DFT results

formula & space group & system & theory & remark & result \\
\hline
monoclinic hafnium dioxide & P2$_{1}$/c & cobalt at the hafnium position, M$_{tot}$ = 3 μ_B at q = +2, M$_{tot}$ = 2 μ_B at q = +1, metastable state at q = +2 & HISS & the same atoms are lower as another defect; the spin is unsure; such values missed their lab check & effective phonon frequency ħΩ for charge state +2 in the +2/+1 configuration coordinate diagram 27 meV; Franck–Condon energy E$_{FC}$ in final charge state +1, from the ground-state geometry of initial charge state +2 1.44 eV; electron–phonon coupling strength (Huang–Rhys factor) in charge state +1, from the geometry of charge state +2 44; effective phonon frequency ħΩ for charge state +1 in the +2/+1 configuration coordinate diagram 29 meV; photoluminescence linewidth at 0 K for recombination of a conduction-band electron with the defect in charge state +2 0.55 eV \\
alpha-quartz silicon dioxide & - & hydrogen in an interstitial position paired with gallium at the silicon position, spin-polarized, total moment 1 μB at charge state +1 and 0 μB at charge state 0 & r2SCAN meta-GGA & one charge would lose its carrier to a band; depends on the cell's size; such values missed their lab check & effective phonon frequency ħΩ for charge state +1 in the +1/0 configuration coordinate diagram 22 meV; Franck–Condon energy E$_{FC}$ in final charge state 0, from the ground-state geometry of initial charge state +1 0.46 eV; electron–phonon coupling strength (Huang–Rhys factor) in charge state 0, from the geometry of charge state +1 6.9; effective phonon frequency ħΩ for charge state 0 in the +1/0 configuration coordinate diagram 30 meV; photoluminescence linewidth at 0 K for recombination of a conduction-band electron with the defect in charge state +1 0.51 eV \\
beta-trisilicon tetranitride & P6$_{3}$/m & native nitrogen interstitial, spin-polarized, total moment 1 μB at charge state +2 and 0 μB at charge state +1 & r2SCAN meta-GGA & one charge would lose its carrier to a band; such values missed their lab check & effective phonon frequency ħΩ for charge state +2 in the +2/+1 configuration coordinate diagram 38 meV; Franck–Condon energy E$_{FC}$ in final charge state +1, from the ground-state geometry of initial charge state +2 1.06 eV; electron–phonon coupling strength (Huang–Rhys factor) in charge state +1, from the geometry of charge state +2 20; effective phonon frequency ħΩ for charge state +1 in the +2/+1 configuration coordinate diagram 47 meV; photoluminescence linewidth at 0 K for recombination of a conduction-band electron with the defect in charge state +2 0.43 eV \\
indium gallium zinc oxide (InGaZnO$_{4}$) & P2/m & indium-site vacancy paired with lithium at the zinc position, with an ordered cation distribution, In sublattice site surrounded by 6 O at 2.19 Å on average, net spin moment 2 μB when the charge is -2 and 1 μB when it is -3 & r2SCAN meta-GGA & one charge is never the lowest (negative U); the pair isn't bound at some charges; such values missed their lab check & effective phonon frequency ħΩ for charge state -2 in the -2/-3 configuration coordinate diagram 21 meV; Franck–Condon energy E$_{FC}$ in final charge state -3, from the ground-state geometry of initial charge state -2 0.51 eV; electron–phonon coupling strength (Huang–Rhys factor) in charge state -3, from the geometry of charge state -2 11; effective phonon frequency ħΩ for charge state -3 in the -2/-3 configuration coordinate diagram 34 meV; photoluminescence linewidth at 0 K for recombination of a conduction-band electron with the defect in charge state -2 0.41 eV \\